TiNb (Pmmn) by MS1 -> mean density of states in a window of roughly ±0.2 eV centred on EF 1.640 states/eV per atom